{"compound": "SiO2(101) (α-cristobalite, 4.9 single silanols/nm²)", "system": "band of the skeletal bend at N bonded to two C and Hf (mixed with the Hf-N stretch of N bonded to two C and Hf; the higher in wavenumber of 2 such; one mode per cell) at the reacting site after the step O-H* + Hf(NEtMe)4 → O-Hf(NEtMe)3* + HNEtMe, cell area 1.6 nm²", "method": "r²SCAN+rVV10", "remark": "the product may have lower forms", "assigned motion's contribution to the vibrational band [%]": 34}
{"compound": "a-InGaZnO4 obtained at a quenching rate of 3 K ps⁻¹", "system": "O atom (neighbours Ga at 1.82 Å (which has 4 O), Ga at 1.88 Å (4 O), In at 2.22 Å (6 O); 1.54 Å from the defect) at an O vacancy holding one H (charge +1; as H on metal; the missing O was bonded to 2 Ga and 1 Zn; nearest metals Ga at 1.8 Å, Ga at 2.0 Å, Zn at 2.7 Å, Zn at 2.9 Å and Zn at 3.2 Å)", "method": "r²SCAN ΔSCF", "remark": "not checked against measurements; a learned potential made the glass; without the cell's charged background, about 0.2 eV higher per unit of positive charge", "E_B(O 1s) − ⟨E_B(O 1s, defect-free film)⟩ [eV]": 0.60}
{"compound": "first transition structure for hydrolytic scission of the Si-Ge bond of SiF3-GeH3, a molecular model of SiGe, in water", "system": "3 further explicit waters, in pure water, associative path; at this point: Si-O forms and H transfer", "method": "ωB97M-V/SMD//B3LYP-D4", "Wiberg bond order (WBO) of the silicon–germanium bond to the leaving group": 0.90, "IAO atomic charge at the Si centre [e]": 1.70, "IAO partial charge of the leaving germanium atom [e]": 0.15, "Wiberg index for the partially formed Si-O bond": 0.23}
{"compound": "fluorinated (-111)-oriented slab of monoclinic HfO2 with 18.3 × 10¹⁴ fluorine atoms per cm²", "system": "reaction Hf* + F* + Hdmae(g) → Hf(dmae)* + HF(g) (dmae = 2-dimethylaminoethoxide) at a top Hf atom (originally bonded to already come out onto the surface, 6.3 Å from its site, and has 6 F), rebuilt surface geometry, in-plane cell area 1.31 nm²", "method": "rev-vdW-DF2//r²SCAN+rVV10", "remark": "not checked against measurements; the surface has many rebuilt forms, and lower ones may exist; the surface is metastable, as it has a lower form", "energy of reaction for ligand uptake [eV]": -0.48}
{"compound": "rutile titania", "space_group": "P42/mnm, No. 136", "system": "W_i, chemical potentials referenced to the elemental phases", "method": "r²SCAN with HSE06 band edges", "remark": "a lower state may be missing; the guest may have taken a host atom's site; an unsure finite-size correction; not checked against measurements", "energy of defect formation with the Fermi level at the gap centre [eV]": -4.58, "thermodynamically stable charge state at E_F = E_VBM + E_g/2 [e]": 6}
{"compound": "gas-phase dissociative electron attachment e⁻ + Si(SiMe3)F2 → SiF2⁻ + SiMe3", "method": "B2GP-PLYP-D3(BJ)//ωB97X-D3(BJ)", "remark": "not checked against measurements", "thermochemical threshold E_th(0 K) [eV]": 1.16}
{"compound": "pre-reaction complex of the gas-phase silylation Al(CH3)2Cl + SiH2Cl2 → Al(SiHCl2)(CH3)2 + HCl", "system": "singlet state", "method": "r²SCAN-D4//ωB97X-D3(BJ)", "remark": "not checked against measurements", "enthalpy relative to the separated reactants at 298 K [kJ/mol]": -30.6}
{"compound": "near-interface Al dangling bond back-bonded to three N for Si3N4 on polar Al0.25Ga0.75N faces", "system": "0.7 Å into the Al0.25Ga0.75N from interface 1, the metal face, (0001), of Al0.25Ga0.75N against Si3N4, total charge 0, reaction: among the atoms of Al-H + HF, a step that breaks Al-H and N-H and forms H-H", "method": "r²SCAN+rVV10", "remark": "one path at one site in one model; a more direct path may be much lower; not checked against measurements", "forward activation energy [eV]": 0.30, "reverse activation energy [eV]": 0.47}
{"compound": "substitutional Ti atom in the top layer of Rh(100)", "method": "rev-vdW-DF2", "remark": "this method missed its lab check on pure metals", "energy to replace one rhodium atom with titanium using the elemental solids as reservoirs [eV]": -2.09, "energy of segregation from the corresponding site 3.7 Å deep to this site (negative if favorable) [eV]": 0.13}
{"compound": "gaseous InCl2(PH3)", "system": "name: dichloro(phosphine)indium", "method": "ωB97X-D3(BJ)", "centre-to-ligand In–Cl distance [angstrom]": 2.370, "d(In–P) [angstrom]": 2.729, "θ(Cl–In–Cl) [deg]": 114, "Cl-In-P bond angle (min.) [deg]": 88, "∠(Cl–In–P)_max [deg]": 89}
{"compound": "amorphous In-Ga-Zn oxide (In:Ga:Zn = 4:1:1)", "system": "O atom (bonded to 3 In; 3.25 Å from the defect) at an O vacancy holding one H (charge -1; as H on metal; the missing O was bonded to 4 In; nearest metals Ga at 1.7 Å, In at 1.7 Å, In at 1.8 Å, In at 3.2 Å and Zn at 3.6 Å)", "method": "DFT (r2SCAN)", "remark": "not checked against measurements; a learned potential made the glass; it may ionize in a larger cell; metals trap two of the electrons, and in HSE06 such forms are almost never as stable as charge +1; without the cell's charged background, about 0.2 eV higher per unit of positive charge; with the core hole its sign may differ", "O 1s BE shift (initial state only) vs. mean O BE of the defect-free film [eV]": -0.47, "initial-state contribution to the O 1s binding energy shift, referenced to the same atom with no defect present [eV]": -0.07}
{"compound": "the gas-phase reaction SiF3(NEt2) → SiF2(NEt2) + F", "method": "a collision-limit estimate on ωB97M(2)//PBE0-D3(BJ)", "remark": "not checked against measurements", "upper-limit estimate of log10(k_∞ / s⁻¹) at T = 200 °C": -57.0, "upper-limit estimate of log10(k_∞ / s⁻¹) at T = 300 °C": -44.0, "upper-limit estimate of log10(k_∞ / s⁻¹) at T = 400 °C": -34.8}
{"compound": "the reaction SiH2Cl2* → SiHCl2* + H* on Si-terminated NiSi2(111)", "method": "RPBE//rev-vdW-DF2", "TS energy vs. gas-phase reactant [eV]": 0.78}
{"compound": "bare Si(001)-2×1", "system": "band of the antisymmetric Si-H stretch of SiH3 bonded to Si (2 modes per cell) at the reacting site after the step SiH4(g) → SiH3* + H* (at the two atoms of one dimer (bare Si and bare Si)), cell area 2.4 nm²", "method": "DFT-PBEsol", "remark": "not checked against measurements; the product may have lower forms; rough, from few k-points", "per-cell infrared absorption intensity summed over x and y in the surface plane [km/mol]": 140}
{"compound": "amorphous Al2O3 surface with an OH density of 7.2 nm⁻²", "system": "reaction aniline → NHPh* + H* (by N-H scission), 1.11 nm² supercell", "method": "rev-vdW-DF2//r²SCAN+rVV10", "remark": "not checked against measurements; one patch of a glass that a learned potential made; other bonds change too; the slab has a lower form", "energy of the adsorbed products relative to the separated reactants [eV]": -0.62}
{"compound": "a parallel bilayer of SnSe2 in AbC BcA stacking", "system": "sites lettered from the bottom, anions in capitals", "method": "optB86b-vdW", "remark": "not checked against measurements", "valence band edge referenced to the upper vacuum level [eV]": -6.069, "E_C − E_vac,top [eV]": -5.650}
{"compound": "O-Hf2 dangling bond near the amorphous-HfO2/monolayer-WSe2 heterointerface", "system": "1.6 Å into the amorphous HfO2 from interface 1, Fermi level at the VBM of monolayer WSe2, against H2 molecules", "method": "r²SCAN+rVV10", "remark": "one site in one model; not checked against measurements", "formation energy in charge state -1, referenced to the H-passivated site [eV]": 1.63}
{"compound": "isolated system of one neutral chromium atom and one neutral palladium atom", "system": "energies in the center-of-mass system, collision at zero impact parameter, lowest state found", "method": "scalar-relativistic ωB97M-V", "remark": "not checked against measurements", "r_min(E = 1000 eV) [angstrom]": 0.600, "r_min(E = 3000 eV) [angstrom]": 0.4185}
{"compound": "aluminum", "space_group": "Fm-3m, No. 225", "system": "substrate-free layer, 1.15 nm thick, parallel to the (111) plane, 5 layers of atoms, upper face decorated with ordered nitrogen adatoms at an areal density of 7.3 nm⁻²", "method": "PBEsol on rescaled r²SCAN geometries", "N(E_F) per atom of the conductor [states/(eV atom)]": 0.418}
{"compound": "one Sc atom on free-standing pristine monolayer 1H-MoTe2", "method": "HSE06+rVV10 on r²SCAN+rVV10 geometries", "remark": "not checked against measurements; assumes that the spin changes freely", "out-of-plane migration barrier through the layer, starting at the deepest site [eV]": 2.82}
{"compound": "the reaction Al(CH3)2ClF* → Al(CH3)2Cl* + F* on Al/Rh-terminated RhAl(110)", "method": "harmonic transition-state theory on RPBE//rev-vdW-DF2", "remark": "only an estimate, as no saddle converged", "base-10 logarithm of the forward reaction rate constant in s⁻¹ at 200 °C": 0.7, "base-10 logarithm of the forward reaction rate constant in s⁻¹ at 300 °C": 2.6, "base-10 logarithm of the forward reaction rate constant in s⁻¹ at 400 °C": 4.0, "log10 of the reverse reaction rate per site in s⁻¹ at unit coverages and 300 °C": 6.4}
{"compound": "amorphous Hf2Si2O5N2", "system": "reaction Si-O + H2O → Si-OH + H-O of one molecule with one Si-O bond, at one 1.59 Å bond picked as typical, with the attacked Si bonded to 3 O and 1 N, and the leaving O to 2 Si at an angle of 171° to the bond", "method": "rev-vdW-DF2 on r²SCAN+rVV10 geometries", "remark": "barely checked against measurements; a learned potential made the glass; other bonds change too; probably about 0.2 eV too low, to judge by coupled cluster on molecules; the search is unsure in glasses with a metal; the highest of 2 saddles; includes the molecule's move from another atom, where it may react more easily; the attacked bond doesn't fully break; a higher saddle may lie on the way", "barrier height from the molecule's lowest-energy configuration adjacent to the bond [eV]": 2.67}
{"compound": "aqueous Si–O scission in a SiF3-OSi(OH)3 cluster used to model SiO2 (H2O as the attacking species, ethylenediamine as the promoter)", "system": "1 M etchant, 3 more waters treated explicitly, associative channel", "method": "ωB97M-V/C-PCM//B3LYP-D4", "remark": "this method missed its lab check", "free energy of adduct intermediate IM3 with respect to the isolated reactants at 25 °C [kJ/mol]": -52.5, "free-energy change at 25 °C on going from the separated reactants to the fourth transition state (in which Si–O breaks and H is transferred) [kJ/mol]": -20.3, "product-complex free energy at 25 °C, referenced to the free reactants [kJ/mol]": -43.5}
{"compound": "gaseous VBr4", "system": "name: vanadium tetrabromide", "method": "binary-encounter-Bethe (BEB) theory on Hartree-Fock orbitals with an ωB97M-V threshold", "remark": "not checked against measurements; its ionization threshold is unsure; Hartree-Fock's electronic state may differ from DFT's", "⟨σ_ion v⟩ for Maxwellian electrons at kT_e = 2 eV [m³/s]": 5.1e-16, "⟨σ_ion v⟩ for Maxwellian electrons at kT_e = 3 eV [m³/s]": 4.2e-15, "⟨σ_ion v⟩ for Maxwellian electrons at kT_e = 5 eV [m³/s]": 2.8e-14, "⟨σ_ion v⟩ for Maxwellian electrons at kT_e = 10 eV [m³/s]": 1.4e-13}
{"compound": "zinc blende indium(III) phosphide", "system": "O_P–N_P pair, charge 0, Cs symmetry, local vibrational mode: the highest of 6", "method": "HSE06 at r²SCAN's lattice", "harmonic frequency calculated in the 64-atom host supercell with one k-point [1/cm]": 456}
{"compound": "isolated system of one neutral calcium atom and one neutral cesium atom", "system": "unrestricted formalism, lowest electronic state obtained", "method": "scalar-relativistic Hartree-Fock", "remark": "unlike r2SCAN's", "difference between the numbers of majority- and minority-spin electrons at 0.3 Å": 3, "difference between the numbers of majority- and minority-spin electrons at 1 Å": 5, "difference between the numbers of majority- and minority-spin electrons at 1.2 Å": 5}
{"compound": "V_O in a-In-Ga-O (In:Ga = 1:5)", "system": "structure 2, 180 atoms per cell", "method": "DD-PBE0 + transition-state theory with r²SCAN prefactors", "remark": "a learned potential made the glass; not checked against measurements", "E_a(D) of the defect (q = +2, 100–400 °C) [eV]": 1.45, "log10 of the diffusion pre-exponential factor D_0 in cm²/s, charge state +2, 100 to 400 °C": -2.4}
{"compound": "substitutional Ru on one Al site 5.3 Å below the Al-terminated Al3Ta(110) surface", "method": "rev-vdW-DF2", "remark": "this method missed its lab check on pure metals", "energy to replace one aluminum atom with ruthenium using the elemental solids as reservoirs [eV]": 0.74}
{"compound": "AlN(10-10), with one NH2 on each top Al and one H on each top N, after adsorbing 1.1 HF per nm²", "system": "0.93 nm² surface cell", "method": "r²SCAN+rVV10", "E_vac(modified) − E_vac(unmodified), each relative to the potential deep in the slab [eV]": 0.06}
{"compound": "hydroxylated wurtzite ZnO(0001) with 5.6 bridging OH/nm²", "system": "reaction O-ZnEt* + N2O → O-Zn(OEt)* + N2 (oxidant's insertion; following O-H* + ZnEt2 → O-ZnEt* + C2H6; the grafted Zn is bonded to one O and one OH of the surface), 1.08 nm² surface cell", "method": "r²SCAN+rVV10", "remark": "a structure isn't fully relaxed; the polar slab has an unscreened field", "Bader charge of reacting Zn (TS) [e]": 1.24, "Bader charge of reacting C (TS) [e]": -0.14, "Bader charge of reacting N (TS) [e]": 0.06, "Bader charge of reacting O (TS) [e]": -0.62}
{"compound": "N on O's site in amorphous In-Ga-Zn oxide (In:Ga:Zn = 2:2:1)", "system": "Fermi level at the conduction band minimum, against ½N2 and ½O2", "method": "HSE06 (relaxed in HSE06)", "remark": "a learned potential made the glass; not checked against measurements, and a related check on crystals missed", "std. dev. of formation energy over sites, q = +1 [eV]": 0.39, "std. dev. of formation energy over sites, q = 0 [eV]": 0.19, "std. dev. of formation energy over sites, q = -1 [eV]": 0.31}
{"compound": "gaseous CrO2Cl(NH2)", "system": "name: amidochlorodioxochromium", "method": "ωB97M-V//ωB97X-D3(BJ)", "remark": "not checked against measurements; unsure, as CCSD(T) disagrees; the double hybrid and the other functionals disagree", "electron affinity (vertical) [eV]": 2.48, "electron affinity (adiabatic) [eV]": 3.17, "vertical electron detachment energy of the anion [eV]": 4.13}